Formula	Symmetry	Case	Theory	Remark	Result
bare Si(001)-2×1	-	band of the symmetric Si-H stretch of SiH3 bonded to Ge (one mode per cell) at the reacting site after the step SiH4(g) → SiH3* + H* (at neighbouring atoms of two dimers in one row (bare Si and bare Ge)), 2.4 nm² surface cell	GGA-PBEsol	the product may have lower forms	harmonic wavenumber 2139 cm-1
amorphous SiO2 with 4.1 OH per nm²	-	band of the Si-O stretch of OH bonded to Si (mixed with the motion of the slab's own bonds; the lower in wavenumber of 2 such; one mode per cell) at the reacting site before the step O-H* + O-SiMe2(NMe2)* → (O)2SiMe2* + HNMe2 (earlier: SiMe2(NMe2)2 binds at O-H and loses NMe2 as HNMe2), 1.5 nm² cell	r2SCAN+rVV10	such values missed their lab check in r2SCAN+rVV10; one small patch, and a learned potential made the glass	harmonic wavenumber 935 cm-1; harmonic wavenumber with D in place of H 927 cm-1
baddeleyite-type HfO2	-	interstitial H atom next to Al incorporated on the Hf sublattice (H_i–Al_Hf), charge 0, C1 symmetry, local vibrational mode: the highest of 2, mainly a stretch of O-H	PBEsol at r2SCAN's lattice	-	harmonic wavenumber 3406 cm-1
β-Si3N4(0001) with NH2 and NH coverages of 6.0 and 6.0 nm⁻²	-	gain peak (mostly the antisymmetric N-H stretch of hydrogen-bonded NH2 bonded to Si) in the infrared difference spectrum (after less before, reacting groups only, field normal to the surface, 20 cm-1 line width) of the step N-MoF5* + NH3 → N-MoF4(NH2)* + HF (earlier: MoF6 binds at N-H and loses F as HF; one surface proton had also moved), 1.5 nm² surface cell	r2SCAN+rVV10	such values missed their lab check in r2SCAN+rVV10; the product may have lower forms	harmonic wavenumber 3563 cm-1
bixbyite In2O3	Ia-3	C on O's site next to N on O's site, charge +3, C1 symmetry, local vibrational mode: the 4th highest of 7	r²SCAN	its lab check passed, but had no case like this	harmonic wavenumber 805 cm-1; harmonic wavenumber (¹⁵N in place of ¹⁴N at the defect's N) 802 cm-1; harmonic wavenumber (¹³C in place of ¹²C at the defect's C) 783 cm-1
wurtzite AlN	P63mc	interstitial C, charge -2, Cs symmetry, local vibrational mode: the highest of 2	r²SCAN	-	harmonic wavenumber 1160 cm-1; harmonic wavenumber (¹³C in place of ¹²C at the defect's C) 1134 cm-1; harmonic wavenumber (¹⁵N in place of ¹⁴N at an N 1.53 Å from the defect's C) 1148 cm-1
β-Ga2O3	-	interstitial C atom (C_i), charge +2, C1 symmetry, local vibrational mode: the 3rd highest of 3	PBEsol at r2SCAN's lattice	its lab check passed, but had no case like this; may lie within the host's longitudinal optical band	harmonic wavenumber 805 cm-1
monoclinic ZrO2	-	interstitial H atom next to an interstitial H atom (H_i–H_i), charge 0, C1 symmetry, local vibrational mode: the highest of 4, mainly a stretch of H-H	RPBE at r2SCAN's lattice	-	harmonic wavenumber 4179 cm-1
alpha-Al2O3	R-3c	F incorporated on the O sublattice next to C incorporated on the Al sublattice (FO–CAl), charge +2, C1 symmetry, local vibrational mode: the 3rd highest of 3, mostly of atoms other than the defect's C and F	r²SCAN	its lab check passed, but had no case like this	harmonic wavenumber 1043 cm-1
hydroxylated wurtzite ZnO(0001), with 5.6 bridging OH per nm²	-	band of the bend of OH bonded to three Zn (the higher in wavenumber of 2 such; 2 modes per cell) at the reacting site before the step O-H* + SiMe3(NMe2) → O-SiMe3* + HNMe2, 1.1 nm² cell	rev-vdW-DF2	such values missed their lab check in r2SCAN+rVV10; the slab has an unscreened polarization field	harmonic wavenumber (intensity-weighted mean) 584 cm-1
gaseous NbO(OH)	-	name: hydroxooxoniobium	ωB97X-D3(BJ)	-	harmonic wavenumber (mode 1 of 6 in ascending order) 190 cm-1; harmonic wavenumber (mode 2 of 6 in ascending order) 333 cm-1; harmonic wavenumber (mode 3 of 6 in ascending order) 497 cm-1; harmonic wavenumber (mode 4 of 6 in ascending order) 695 cm-1; harmonic wavenumber (mode 5 of 6 in ascending order) 1034 cm-1; harmonic wavenumber (mode 6 of 6 in ascending order) 3961 cm-1
4H-SiC	-	interstitial O atom next to the C self-interstitial (O_i–C_i), 4H polytype, charge +2, Cs symmetry, local vibrational mode: the 2nd highest of 6 found about its light atoms	HSE06 at r2SCAN's lattice	further local modes may be missing	harmonic wavenumber 1122 cm-1